DFT results

ordered Hf0.5Zr0.5O2 [#119] by SevenNet-0+D3(BJ) (machine-learned potential) → bulk modulus 177 GPa
LiAg7 [#225] by GGA-PBE → bulk modulus 82 GPa
InGaAlP3 [#20] by MACE-MPA-0+D3(BJ) (machine-learned potential) → bulk modulus 87 GPa
Hf3Co3Ge2Si [#174] by MACE-MPA-0 (machine-learned potential) → bulk modulus 174 GPa
ordered Cd0.5Zn0.5S [#156] by Stillinger-Weber (force field) → bulk modulus 79 GPa
YInGa2O6 [#146] by GGA-PBEsol → bulk modulus 177 GPa
MgSc2GeO6 [#14] by MACE-MPA-0 (machine-learned potential) → bulk modulus 160 GPa
FeRu3Zn2Si2 [#107] by MACE-MPA-0 (machine-learned potential) → bulk modulus 176 GPa
WO3 [Pm-3m] by PET-MAD-S 1.6 (machine-learned potential) → bulk modulus 221 GPa; vs expt.: WO3 (P21/c): bulk modulus = 27 GPa
Al3PAs2 [#119] by GFN1-xTB (tight binding) → bulk modulus 68 GPa
Fe3Co2Pd5 [#12] by EAM (force field) → bulk modulus 184 GPa
In3P2Sb [P3m1] by AM05 → bulk modulus 53 GPa